At the CHGNet 0.3.0 (machine-learned potential) level, D1a WNi<sub>4</sub> (+2% uniaxial strain along [100]) (remark: without LO-TO splitting) shows a highest Γ-point phonon frequency of 217 cm-1. According to rigid-ion Morse (force field), SnGe<sub>2</sub>O<sub>6</sub> (P-31m) (remark: without LO-TO splitting) has a highest Γ-point phonon frequency of 884 cm-1. According to rigid-ion Morse (force field), Mg<sub>2</sub>Zn<sub>3</sub>O<sub>5</sub> (I-4m2) (remark: without LO-TO splitting) has a highest Γ-point phonon frequency of 682 cm-1. According to r²SCAN, ScAl<sub>4</sub>N<sub>5</sub> (I-4m2) (-1.5% uniaxial strain along [100]) (remark: without LO-TO splitting) has a highest Γ-point phonon frequency of 852 cm-1. According to GGA-PBEsol, In<sub>2</sub>Ga<sub>3</sub>P<sub>2</sub>As<sub>3</sub> (R3m) (remark: without LO-TO splitting) has a highest Γ-point phonon frequency of 352 cm-1. At the GGA-PBEsol level, InScAl<sub>3</sub>N<sub>5</sub> (R3m) (remark: without LO-TO splitting) shows a highest Γ-point phonon frequency of 805 cm-1. According to PBEsol+D4, CsLiH<sub>2</sub> (R3m) (remark: without LO-TO splitting) has a highest Γ-point phonon frequency of 850 cm-1. According to PET-OMat-S (machine-learned potential), rhombohedral Ag3 Au1 Te2 (R32, #155) (remark: without LO-TO splitting) has a highest Γ-point phonon frequency of 192 cm-1. According to HSE, Mg<sub>2</sub>La (Fd-3m) (remark: without LO-TO splitting) has a highest Γ-point phonon frequency of 289 cm-1. At the PET-OMat-S (machine-learned potential) level, Ba<sub>2</sub>Ir<sub>2</sub>RhAuB<sub>4</sub> (C222) (remark: without LO-TO splitting) shows a highest Γ-point phonon frequency of 638 cm-1. At the SevenNet-0 (machine-learned potential) level, YIn<sub>2</sub>ScO<sub>6</sub> (P1) (remark: without LO-TO splitting) shows a highest Γ-point phonon frequency of 615 cm-1. At the PET-OMat-S (machine-learned potential) level, CrIr<sub>3</sub> (Pm-3m) (+1.5% biaxial strain in the (110) plane) (remark: without LO-TO splitting) shows a highest Γ-point phonon frequency of 177 cm-1.